Relaxed structures from a DFT study of Y on Ga's site in GaAl3P4 (P-43m)

They can include metastable forms and reference structures, such as a clean host or a free molecule. Learned potentials proposed many of the starting structures, and made any amorphous part.

A periodic cell (Al18Ga5P24Y), relaxed in r2SCAN with forces of up to 0.16 eV/Å left:
48
Lattice="-5.4726 -5.4726 5.4726 -5.4726 5.4726 5.4726 -5.4726 0 -10.9453" pbc="T T T"
P -6.816 1.339 -6.871
Al -8.152 -2.678 -5.463
Ga -5.447 0.006 -5.505
Al -8.162 2.681 -5.478
P -6.791 -1.328 -4.104
P -9.576 1.364 -4.107
P -9.396 -3.929 -3.928
Al -13.636 -0.014 -2.765
Al -2.785 0.004 -2.799
Al -10.932 -2.679 -2.687
Al -5.467 -2.733 -2.735
Al -8.202 0.005 -2.745
Al -10.945 2.678 -2.688
P -4.09 -1.375 -1.384
P -6.84 1.377 -1.386
P -9.563 4.087 -1.376
P -6.816 -4.086 -1.333
P -9.57 -1.32 -1.337
P -12.319 1.337 -1.326
Al -8.207 -2.716 -0.004
Ga -10.946 0.001 0.041
Ga -5.468 0.003 -0.049
Al -8.207 2.725 -0.003
P -9.597 -4.083 1.327
P -6.844 -1.318 1.328
P -4.096 1.339 1.32
P -12.325 -1.375 1.376
P -9.576 1.376 1.378
P -6.851 4.09 1.367
Al -10.949 -2.733 2.728
Al -5.484 -2.679 2.679
Al -8.211 0.007 2.737
Al -5.472 2.681 2.683
Al -13.629 0.004 2.792
Al -2.78 -0.014 2.76
P -7.016 -3.932 3.922
P -3.956 3.931 3.952
P -4.122 -1.377 4.12
P -9.619 -1.33 4.096
P -6.839 1.364 4.102
Y -5.476 -5.443 5.477
Al -8.26 -2.679 5.456
Ga -10.964 0.003 5.496
Ga -5.47 -0.002 5.468
Al -8.257 2.679 5.47
P -6.818 -1.374 6.818
P -9.6 1.337 6.865
P -6.996 3.921 6.993

A periodic cell (Al18Ga5P24Y, charge +2), relaxed in r2SCAN with forces of up to 0.13 eV/Å left:
48
Lattice="-5.4726 -5.4726 5.4726 -5.4726 5.4726 5.4726 -5.4726 0 -10.9453" pbc="T T T"
Al -8.216 -0.014 -8.156
P -9.443 3.942 -6.944
P -9.582 -1.387 -6.8
P -6.799 1.337 -6.832
Ga -5.465 -0.073 -5.49
Ga -10.941 0.012 -5.461
Al -8.181 -2.751 -5.443
Al -8.162 2.676 -5.448
P -12.288 -1.388 -4.12
P -6.823 -1.377 -4.087
P -9.566 1.34 -4.09
P -9.534 -4.072 -4.048
P -12.431 3.905 -3.923
Al -2.825 -0.06 -2.844
Al -10.92 -2.73 -2.714
Al -13.644 -0.015 -2.742
Al -8.195 -0.016 -2.737
Al -10.914 2.647 -2.654
Al -5.489 2.738 -2.732
P -6.852 -4.096 -1.37
P -4.082 -1.391 -1.367
P -9.579 -1.35 -1.36
P -6.834 1.354 -1.37
P -9.549 4.07 -1.358
P -12.314 1.309 -1.315
Y -0.261 0.041 -0.2
Al -8.205 -2.722 -0.026
Ga -10.941 -0.038 0.042
Ga -5.442 0.009 -0.048
Al -8.194 2.703 0.006
P -9.621 -4.058 1.313
P -6.864 -1.307 1.313
P -4.067 1.322 1.347
P -12.33 -1.388 1.388
P -9.579 1.365 1.368
P -6.83 4.08 1.374
Al -5.414 -2.637 2.637
Al -8.204 0.02 2.74
Al -10.94 2.712 2.739
Al -5.453 2.676 2.705
Al -13.683 -0.012 2.751
P -7.196 -3.739 3.724
P -9.636 -1.304 4.073
P -6.827 1.357 4.111
Al -8.311 -2.63 5.498
Ga -11.003 0.012 5.472
Al -8.234 2.668 5.485
P -9.602 1.315 6.854

A periodic cell (Al18Ga5P24Y, charge -2), relaxed in r2SCAN with forces of up to 0.20 eV/Å left:
48
Lattice="-5.4726 -5.4726 5.4726 -5.4726 5.4726 5.4726 -5.4726 0 -10.9453" pbc="T T T"
P -6.823 1.34 -6.871
Al -8.142 -2.707 -5.468
Ga -5.449 0.026 -5.505
Al -8.144 2.688 -5.469
P -6.8 -1.327 -4.104
P -9.57 1.37 -4.117
P -9.403 -3.978 -3.961
P -12.46 3.931 -3.916
Al -13.62 -0.014 -2.772
Al -2.757 0.003 -2.783
Al -10.924 -2.706 -2.705
Al -8.195 0.043 -2.75
Al -10.906 2.682 -2.679
P -14.87 -1.512 -1.509
P -4.08 -1.365 -1.388
P -9.556 -1.328 -1.367
P -6.83 1.397 -1.392
P -9.54 4.105 -1.371
P -6.809 -4.062 -1.332
P -12.293 1.336 -1.338
Ga -5.461 0.009 -0.055
Al -8.212 -2.715 -0.012
Ga -10.92 0.013 0.029
Y -0.075 0.023 -0.041
Al -8.195 2.724 -0.012
P -9.596 -4.078 1.329
P -6.844 -1.303 1.319
P -4.093 1.358 1.324
P -12.306 -1.364 1.37
P -9.562 1.393 1.373
P -6.844 4.107 1.368
Al -10.945 -2.729 2.716
Al -5.467 -2.644 2.657
Al -8.191 0.015 2.738
Al -10.94 2.739 2.726
Al -5.465 2.735 2.705
Al -13.613 0.028 2.784
Al -2.791 -0.018 2.756
P -7.024 -3.882 3.887
P -4.119 -1.379 4.121
P -9.613 -1.31 4.082
P -6.829 1.378 4.101
Al -8.261 -2.648 5.444
Ga -10.96 0.009 5.485
Ga -5.475 -0.017 5.452
Al -8.23 2.725 5.468
P -6.817 -1.375 6.809
P -9.584 1.346 6.85

A periodic cell (Al18Ga5P24Y, charge -2, atomic moments summing to 0.4 μB), relaxed in r2SCAN with forces of up to 0.18 eV/Å left:
48
Lattice="-5.4726 -5.4726 5.4726 -5.4726 5.4726 5.4726 -5.4726 0 -10.9453" pbc="T T T"
P -6.835 1.334 -6.871
Al -8.172 -2.714 -5.475
Ga -5.468 -0.006 -5.505
Al -8.182 2.689 -5.485
P -6.816 -1.346 -4.109
P -9.581 1.358 -4.112
P -9.413 -3.97 -3.951
Al -13.643 -0.016 -2.765
Al -8.215 -0.003 -2.752
Al -2.798 -0.006 -2.81
Al -10.942 -2.709 -2.714
Al -10.942 2.669 -2.693
Al -5.482 2.735 -2.75
P -4.098 -1.382 -1.387
P -9.578 -1.343 -1.357
P -6.854 1.377 -1.394
P -9.571 4.085 -1.38
P -6.825 -4.088 -1.344
P -12.313 1.319 -1.333
Ga -5.489 -0.005 -0.056
Al -8.214 -2.721 -0.011
Ga -10.94 -0.02 0.036
Y -0.076 -0.007 0.014
Al -8.216 2.719 -0.008
P -9.616 -4.088 1.315
P -6.85 -1.334 1.328
P -4.113 1.332 1.321
P -12.33 -1.386 1.371
P -9.58 1.373 1.374
P -6.862 4.087 1.36
Al -5.481 -2.7 2.682
Al -8.21 0.001 2.73
Al -10.948 2.735 2.729
Al -5.483 2.687 2.689
Al -13.638 -0.008 2.777
Al -2.799 -0.011 2.761
P -7.035 -3.942 3.897
P -3.968 3.953 3.949
P -4.135 -1.387 4.123
P -9.618 -1.34 4.086
P -6.847 1.358 4.1
Al -8.259 -2.701 5.45
Ga -10.974 -0.007 5.478
Ga -5.479 -0.016 5.468
Al -8.264 2.669 5.464
P -6.83 -1.385 6.81
P -9.608 1.321 6.854
P -7.039 3.897 7.028

A periodic cell (Al18Ga5P24Y, charge +1, atomic moments summing to 0.6 μB), relaxed in r2SCAN with forces of up to 0.15 eV/Å left:
48
Lattice="-5.4726 -5.4726 5.4726 -5.4726 5.4726 5.4726 -5.4726 0 -10.9453" pbc="T T T"
P -6.849 1.334 -6.868
Al -8.117 -2.677 -5.497
Ga -5.455 0.005 -5.519
Al -8.201 2.696 -5.483
Y -10.921 -5.227 -5.423
P -6.788 -1.332 -4.093
P -9.58 1.349 -4.114
P -9.274 -3.85 -3.802
Al -8.206 0.006 -2.754
Al -2.804 -0.037 -2.827
Al -5.478 2.723 -2.755
Al -10.967 -2.669 -2.653
Al -10.944 2.687 -2.724
P -4.095 -1.381 -1.379
P -12.314 1.329 -1.359
P -6.84 1.367 -1.385
P -9.575 4.073 -1.372
P -6.798 -4.084 -1.315
P -9.561 -1.318 -1.335
Al -8.208 -2.724 0
Ga -10.952 0.003 0.041
Ga -5.466 0.001 -0.049
Al -8.208 2.709 -0.006
P -9.61 -4.095 1.313
P -6.848 -1.326 1.332
P -4.109 1.338 1.346
P -12.324 -1.387 1.364
P -9.577 1.366 1.373
P -6.849 4.075 1.358
Al -5.471 -2.696 2.659
Al -8.21 -0.001 2.741
Al -2.783 -0.04 2.747
Al -10.933 2.727 2.74
Al -5.483 2.693 2.712
Al -13.592 -0.052 2.832
P -7.065 -3.933 3.866
P -4.028 4 4.014
P -4.13 -1.404 4.121
P -9.623 -1.343 4.082
P -6.841 1.346 4.101
Al -8.286 -2.701 5.457
Ga -10.954 -0.014 5.501
Ga -5.475 -0.013 5.468
Al -8.228 2.691 5.461
P -6.826 -1.406 6.807
P -9.577 1.337 6.848
P -6.938 3.984 6.929
Al -8.179 -0.04 8.18

A periodic cell (Al36Ga11P48Y), relaxed in r2SCAN:
96
Lattice="5.4726 10.9453 5.4726 5.4726 5.4726 -10.9453 -5.4726 10.9453 -5.4726" pbc="T T T"
Y 0.006 16.401 -16.41
P 1.368 15.039 -12.317
Ga 0.003 10.942 -10.947
Al 2.738 13.67 -10.946
Ga 0.003 16.413 -10.946
Al 2.736 19.147 -10.942
P 4.102 9.565 -9.576
P 1.374 12.304 -9.58
P -1.367 15.043 -9.579
P 4.105 15.037 -9.581
P 1.372 17.78 -9.573
P 4.102 20.518 -9.579
Al 5.478 8.249 -8.156
Al 2.735 10.934 -8.21
Al 0.003 13.666 -8.221
Al 5.468 13.668 -8.209
Al 2.74 16.402 -8.215
Al -0.002 19.145 -8.211
Al 5.469 19.147 -8.217
Al 2.731 21.876 -8.207
Al 5.462 24.57 -8.161
P 1.372 15.028 -6.861
P 4.103 17.78 -6.852
P 6.814 20.541 -6.853
P 4.096 6.836 -6.843
P 1.368 9.569 -6.841
P 6.837 9.605 -6.801
P -1.371 12.309 -6.85
P 4.097 12.304 -6.844
P 6.841 15.039 -6.846
P 1.365 20.512 -6.843
P 4.089 23.226 -6.812
Ga -0.001 5.469 -5.469
Al 2.724 8.193 -5.469
Ga 0 10.939 -5.471
Al 8.154 13.622 -5.466
Al -2.682 13.723 -5.467
Al 2.736 13.673 -5.478
Ga 0.025 16.413 -5.502
Ga 5.47 16.409 -5.477
Al 2.746 19.15 -5.482
Al 8.162 19.191 -5.481
Al 2.736 24.615 -5.467
Ga 5.444 10.939 -5.448
P 1.366 6.829 -4.097
P -1.37 9.566 -4.105
P 4.086 9.555 -4.101
P 1.373 12.309 -4.104
P 6.802 12.282 -4.085
P 4.103 15.038 -4.108
P -1.326 15.078 -4.108
P 1.388 17.755 -4.143
P 6.845 17.777 -4.105
P 4.143 20.504 -4.135
P -3.944 12.474 -3.946
P 9.408 14.883 -3.944
Al 0.007 19.095 -2.791
Al 2.789 21.874 -2.791
Al 2.737 5.46 -2.737
Al 0.002 8.199 -2.735
Al -2.691 10.944 -2.692
Al 2.729 10.929 -2.735
Al 0.007 13.676 -2.737
Al 5.464 13.677 -2.727
Al -2.734 16.405 -2.735
Al 2.74 16.404 -2.742
Al 8.154 16.4 -2.684
Al 5.478 19.142 -2.737
P 1.528 20.357 -1.536
P 1.37 4.092 -1.371
P -1.372 6.831 -1.374
P 4.103 6.833 -1.378
P 1.367 9.564 -1.367
P 4.092 12.306 -1.372
P 1.37 15.046 -1.37
P -1.373 17.786 -1.374
P 4.134 17.753 -1.383
P -1.343 12.314 -1.346
P 6.811 15.031 -1.33
Ga 0.001 5.463 0.001
Al 2.737 8.194 -0.003
Ga 0 10.933 -0.001
Ga 5.469 10.938 -0.003
Al 2.732 13.674 -0.002
Ga 0 16.415 -0.001
Al 2.784 19.099 -0.011
P 1.343 12.309 1.343
P 4.094 15.069 1.343
P 1.371 6.832 1.372
P 4.101 9.566 1.367
P 6.841 12.305 1.371
P 1.371 17.787 1.37
Al 2.694 10.944 2.693
Al 5.466 13.718 2.69
Al 2.733 16.408 2.733
P 3.953 12.461 3.953

A periodic cell (Al18Ga5P24Y, charge +1, net moment 1 μB), relaxed in HSE06:
48
Lattice="-5.4726 -5.4726 5.4726 -5.4726 5.4726 5.4726 -5.4726 0 -10.9453" pbc="T T T"
P -6.845 1.323 -6.871
Al -8.111 -2.645 -5.542
Ga -5.44 0.014 -5.51
Al -8.203 2.689 -5.496
Y -10.818 -5.296 -5.325
P -6.799 -1.328 -4.101
P -9.583 1.352 -4.119
P -9.222 -3.761 -3.752
Al -8.213 0.01 -2.752
Al -2.775 -0.019 -2.787
Al -11.013 -2.641 -2.651
Al -10.955 2.681 -2.727
Al -5.476 2.724 -2.75
P -4.103 -1.381 -1.385
P -12.322 1.32 -1.363
P -6.848 1.37 -1.394
P -9.585 4.072 -1.381
P -6.812 -4.078 -1.333
P -9.571 -1.323 -1.339
Al -8.213 -2.723 0.003
Ga -10.955 0.012 0.046
Ga -5.48 -0.004 -0.048
Al -8.21 2.713 -0.01
P -9.588 -4.098 1.338
P -6.847 -1.339 1.333
P -4.117 1.343 1.331
P -12.325 -1.397 1.35
P -9.576 1.372 1.374
P -6.861 4.081 1.356
Al -5.499 -2.715 2.675
Al -8.215 -0.008 2.729
Al -2.791 -0.028 2.729
Al -10.935 2.736 2.731
Al -5.494 2.691 2.694
Al -13.588 -0.073 2.825
P -6.966 -4.012 3.967
P -4.032 3.99 3.999
P -9.612 -1.352 4.081
P -4.142 -1.387 4.103
P -6.853 1.351 4.09
Al -8.269 -2.722 5.435
Ga -10.955 -0.027 5.489
Ga -5.484 0.001 5.459
Al -8.242 2.692 5.451
P -6.847 -1.387 6.795
P -9.598 1.344 6.838
P -6.947 3.977 6.926
Al -8.202 -0.028 8.169

A periodic cell (Al18Ga5P24Y), relaxed in HSE06:
48
Lattice="-5.4726 -5.4726 5.4726 -5.4726 5.4726 5.4726 -5.4726 0 -10.9453" pbc="T T T"
P -6.816 1.337 -6.87
Al -8.154 -2.682 -5.464
Ga -5.447 0.003 -5.502
Al -8.164 2.684 -5.481
P -6.798 -1.329 -4.103
P -9.574 1.367 -4.107
P -9.409 -3.939 -3.941
Al -13.639 -0.014 -2.764
Al -2.782 0.005 -2.793
Al -10.934 -2.681 -2.69
Al -5.468 -2.731 -2.736
Al -8.205 0.006 -2.744
Al -10.944 2.68 -2.69
P -4.089 -1.377 -1.382
P -6.842 1.379 -1.389
P -9.562 4.089 -1.378
P -6.82 -4.085 -1.337
P -9.573 -1.323 -1.337
P -12.317 1.336 -1.328
Ga -5.469 0.004 -0.051
Al -8.207 -2.716 -0.003
Ga -10.944 0.003 0.044
Al -8.207 2.726 -0.004
P -9.594 -4.085 1.33
P -6.841 -1.321 1.329
P -4.096 1.338 1.322
P -12.324 -1.377 1.375
P -9.572 1.379 1.382
P -6.853 4.09 1.37
Al -10.947 -2.732 2.728
Al -5.481 -2.681 2.682
Al -8.208 0.006 2.736
Al -5.471 2.683 2.684
Al -13.632 0.005 2.785
Al -2.779 -0.016 2.76
P -7.003 -3.941 3.934
P -3.966 3.941 3.96
P -4.123 -1.375 4.123
P -9.615 -1.331 4.095
P -6.841 1.367 4.1
Y -5.475 -5.446 5.477
Al -8.259 -2.683 5.457
Ga -10.966 0.001 5.493
Ga -5.471 0.002 5.469
Al -8.254 2.681 5.474
P -6.821 -1.374 6.817
P -9.601 1.336 6.863
P -6.984 3.933 6.985

A periodic cell (Al18Ga5P24Y, charge +2), relaxed in HSE06:
48
Lattice="-5.4726 -5.4726 5.4726 -5.4726 5.4726 5.4726 -5.4726 0 -10.9453" pbc="T T T"
Al -8.209 -0.019 -8.158
P -9.461 3.959 -6.928
P -9.579 -1.386 -6.796
P -6.793 1.339 -6.83
Ga -5.454 -0.07 -5.482
Ga -10.94 0.013 -5.458
Al -8.168 2.68 -5.453
Al -8.181 -2.753 -5.441
P -9.539 -4.079 -4.056
P -12.284 -1.394 -4.117
P -6.824 -1.375 -4.089
P -9.569 1.349 -4.092
P -12.412 3.932 -3.951
Al -2.816 -0.087 -2.837
Al -10.913 -2.734 -2.715
Al -13.645 -0.021 -2.738
Al -8.201 -0.013 -2.742
Al -10.923 2.655 -2.664
Al -5.496 2.735 -2.727
P -6.851 -4.103 -1.372
P -4.089 -1.401 -1.363
P -9.58 -1.349 -1.359
P -6.841 1.349 -1.369
P -9.552 4.071 -1.364
P -12.315 1.311 -1.318
Y -0.254 0.071 -0.211
Al -8.198 -2.72 -0.031
Ga -10.944 -0.037 0.044
Ga -5.449 -0.001 -0.048
Al -8.202 2.7 0.003
P -9.602 -4.049 1.329
P -6.869 -1.314 1.327
P -12.334 -1.39 1.389
P -4.074 1.312 1.353
P -9.581 1.364 1.371
P -6.826 4.066 1.365
Al -5.401 -2.641 2.636
Al -13.687 -0.011 2.748
Al -8.204 0.024 2.747
Al -10.946 2.711 2.737
Al -5.451 2.679 2.711
P -7.217 -3.726 3.704
P -9.633 -1.311 4.072
P -6.824 1.36 4.112
Al -8.316 -2.636 5.509
Ga -10.999 0.009 5.474
Al -8.227 2.673 5.486
P -9.592 1.31 6.852

A periodic cell (Al18Ga5P24Y, charge -2), relaxed in HSE06:
48
Lattice="-5.4726 -5.4726 5.4726 -5.4726 5.4726 5.4726 -5.4726 0 -10.9453" pbc="T T T"
P -6.828 1.337 -6.876
P -9.583 -1.38 -6.823
Al -8.144 -2.715 -5.465
Ga -5.449 0.036 -5.504
Al -8.141 2.687 -5.467
P -6.804 -1.323 -4.11
P -9.577 1.368 -4.127
P -9.421 -3.992 -3.975
P -12.445 3.938 -3.919
Al -13.628 -0.016 -2.77
Al -8.199 0.048 -2.755
Al -2.746 -0.003 -2.772
Al -10.923 -2.712 -2.704
Al -10.903 2.68 -2.68
P -14.874 -1.501 -1.489
P -4.085 -1.371 -1.393
P -9.558 -1.323 -1.366
P -6.83 1.393 -1.392
P -9.543 4.112 -1.374
P -6.806 -4.068 -1.331
P -12.296 1.335 -1.343
Ga -5.457 0.005 -0.053
Al -8.213 -2.718 -0.015
Ga -10.921 0.02 0.029
Y -0.083 0.016 -0.047
Al -8.202 2.722 -0.018
P -9.585 -4.083 1.338
P -6.844 -1.308 1.316
P -4.099 1.367 1.326
P -12.304 -1.361 1.371
P -9.555 1.386 1.381
P -6.849 4.101 1.362
Al -10.944 -2.734 2.714
Al -5.465 -2.641 2.662
Al -8.182 0.009 2.746
Al -2.792 -0.018 2.746
Al -10.946 2.737 2.719
Al -5.463 2.752 2.712
Al -13.616 0.033 2.779
P -7.014 -3.884 3.898
P -9.617 -1.312 4.081
P -6.825 1.387 4.099
Al -8.26 -2.644 5.446
Ga -5.482 -0.023 5.447
Ga -10.955 0.009 5.494
Al -8.223 2.737 5.467
P -6.817 -1.377 6.816
P -9.578 1.356 6.85

A periodic cell (Al18Ga5P24Y, charge +1, net moment 1 μB), relaxed in DD-RSH-CAM with forces of up to 0.12 eV/Å left:
48
Lattice="-5.4726 -5.4726 5.4726 -5.4726 5.4726 5.4726 -5.4726 0 -10.9453" pbc="T T T"
P -6.861 1.329 -6.871
Al -8.116 -2.67 -5.526
Ga -5.458 0.005 -5.514
Al -8.208 2.7 -5.49
Y -10.867 -5.237 -5.372
P -6.803 -1.344 -4.089
P -9.58 1.358 -4.116
P -9.247 -3.811 -3.775
Al -8.213 0.009 -2.757
Al -2.788 -0.03 -2.806
Al -5.475 2.725 -2.75
Al -10.998 -2.662 -2.654
Al -10.949 2.691 -2.731
P -4.094 -1.386 -1.383
P -12.317 1.324 -1.373
P -6.849 1.372 -1.396
P -9.58 4.066 -1.374
P -6.813 -4.075 -1.331
P -9.56 -1.331 -1.346
Ga -5.472 0.002 -0.051
Al -8.213 -2.726 0.006
Ga -10.951 0.004 0.039
Al -8.206 2.711 -0.006
P -9.601 -4.1 1.33
P -6.849 -1.334 1.334
P -4.108 1.341 1.342
P -12.324 -1.398 1.358
P -9.567 1.366 1.375
P -6.855 4.076 1.362
Al -5.484 -2.706 2.668
Al -8.206 -0.004 2.741
Al -2.783 -0.041 2.732
Al -10.929 2.727 2.735
Al -5.482 2.698 2.706
Al -13.591 -0.07 2.828
P -7.01 -3.98 3.921
P -4.048 4.012 4.025
P -4.135 -1.398 4.108
P -9.613 -1.348 4.082
P -6.846 1.361 4.094
Al -8.276 -2.713 5.447
Ga -10.957 -0.017 5.494
Ga -5.481 -0.004 5.463
Al -8.231 2.695 5.462
P -6.842 -1.398 6.803
P -9.584 1.343 6.849
P -6.924 3.995 6.91
Al -8.196 -0.04 8.179

A periodic cell (Al18Ga5P24Y), relaxed in DD-RSH-CAM:
48
Lattice="-5.4726 -5.4726 5.4726 -5.4726 5.4726 5.4726 -5.4726 0 -10.9453" pbc="T T T"
P -6.819 1.341 -6.872
Al -8.155 -2.683 -5.465
Ga -5.447 0.003 -5.501
Al -8.165 2.685 -5.481
P -6.801 -1.333 -4.1
P -9.571 1.37 -4.104
P -9.41 -3.94 -3.942
Al -13.64 -0.014 -2.764
Al -2.781 0.005 -2.792
Al -10.934 -2.681 -2.691
Al -5.467 -2.732 -2.736
Al -8.205 0.006 -2.744
Al -10.944 2.682 -2.691
P -4.086 -1.38 -1.384
P -6.845 1.382 -1.391
P -9.559 4.086 -1.381
P -6.823 -4.082 -1.341
P -9.569 -1.326 -1.341
P -12.321 1.34 -1.332
Al -8.207 -2.717 -0.003
Ga -10.944 0.003 0.042
Ga -5.469 0.004 -0.05
Al -8.207 2.726 -0.003
P -9.591 -4.082 1.334
P -6.844 -1.325 1.333
P -4.093 1.341 1.327
P -12.327 -1.38 1.377
P -9.569 1.381 1.384
P -6.855 4.087 1.372
Al -10.948 -2.732 2.728
Al -5.48 -2.682 2.683
Al -8.208 0.006 2.736
Al -5.472 2.684 2.685
Al -13.633 0.005 2.784
Al -2.778 -0.015 2.759
P -7.002 -3.942 3.935
P -3.968 3.942 3.961
P -4.119 -1.378 4.119
P -9.611 -1.335 4.092
P -6.844 1.37 4.097
Y -5.475 -5.446 5.477
Al -8.258 -2.684 5.457
Ga -10.966 0.001 5.492
Ga -5.471 0.003 5.469
Al -8.252 2.682 5.473
P -6.824 -1.377 6.82
P -9.598 1.339 6.866
P -6.983 3.934 6.984

A periodic cell (Al18Ga5P24Y, charge +2), relaxed in DD-RSH-CAM:
48
Lattice="-5.4726 -5.4726 5.4726 -5.4726 5.4726 5.4726 -5.4726 0 -10.9453" pbc="T T T"
Al -8.207 -0.016 -8.157
P -9.463 3.962 -6.924
P -9.574 -1.389 -6.8
P -6.796 1.344 -6.832
Ga -5.456 -0.071 -5.481
Ga -10.939 0.013 -5.458
Al -8.168 2.681 -5.451
Al -8.183 -2.755 -5.44
P -9.546 -4.085 -4.063
P -12.288 -1.396 -4.113
P -6.829 -1.379 -4.085
P -9.565 1.351 -4.088
P -12.41 3.932 -3.95
Al -2.815 -0.086 -2.836
Al -10.912 -2.736 -2.717
Al -13.646 -0.02 -2.736
Al -8.201 -0.014 -2.741
Al -10.92 2.656 -2.662
Al -5.496 2.735 -2.726
P -6.855 -4.1 -1.378
P -9.576 -1.354 -1.363
P -4.084 -1.404 -1.365
P -6.844 1.351 -1.37
P -9.548 4.069 -1.366
P -12.318 1.315 -1.321
Y -0.267 0.069 -0.219
Al -8.198 -2.722 -0.03
Ga -10.943 -0.038 0.043
Ga -5.448 0 -0.046
Al -8.201 2.701 0.003
P -9.599 -4.047 1.333
P -6.873 -1.318 1.33
P -12.336 -1.393 1.392
P -4.07 1.316 1.358
P -9.578 1.367 1.373
P -6.827 4.064 1.369
Al -5.399 -2.64 2.636
Al -13.689 -0.011 2.745
Al -8.205 0.024 2.746
Al -10.945 2.712 2.736
Al -5.45 2.681 2.713
P -7.217 -3.723 3.703
P -9.629 -1.315 4.068
P -6.827 1.363 4.108
Al -8.315 -2.635 5.51
Ga -10.999 0.01 5.473
Al -8.225 2.674 5.485
P -9.588 1.314 6.854

A periodic cell (Al18Ga5P24Y, charge -2), relaxed in DD-RSH-CAM:
48
Lattice="-5.4726 -5.4726 5.4726 -5.4726 5.4726 5.4726 -5.4726 0 -10.9453" pbc="T T T"
P -6.83 1.339 -6.879
P -9.58 -1.381 -6.826
Al -8.148 -2.719 -5.465
Ga -5.449 0.035 -5.503
Al -8.141 2.685 -5.467
P -6.808 -1.328 -4.108
P -9.574 1.371 -4.123
P -9.423 -3.997 -3.977
P -12.444 3.941 -3.919
Al -13.63 -0.013 -2.771
Al -8.198 0.047 -2.755
Al -2.746 -0.005 -2.771
Al -10.923 -2.717 -2.708
Al -10.904 2.679 -2.68
P -14.871 -1.498 -1.486
P -4.083 -1.374 -1.396
P -9.557 -1.329 -1.37
P -6.832 1.394 -1.394
P -9.541 4.108 -1.378
P -6.808 -4.065 -1.334
P -12.3 1.338 -1.346
Ga -5.455 0.005 -0.051
Y -0.086 0.017 -0.051
Al -8.214 -2.719 -0.015
Ga -10.921 0.02 0.028
Al -8.203 2.723 -0.018
P -9.581 -4.082 1.342
P -6.848 -1.312 1.318
P -4.095 1.374 1.329
P -12.306 -1.364 1.373
P -9.552 1.387 1.383
P -6.852 4.097 1.364
Al -10.945 -2.734 2.714
Al -5.464 -2.64 2.664
Al -8.181 0.007 2.747
Al -2.792 -0.015 2.745
Al -10.946 2.737 2.718
Al -5.461 2.756 2.714
Al -13.615 0.033 2.78
P -7.015 -3.883 3.898
P -9.615 -1.316 4.077
P -6.829 1.394 4.095
Al -8.258 -2.642 5.447
Ga -5.483 -0.019 5.445
Ga -10.954 0.007 5.494
Al -8.222 2.74 5.469
P -6.819 -1.379 6.82
P -9.576 1.362 6.853
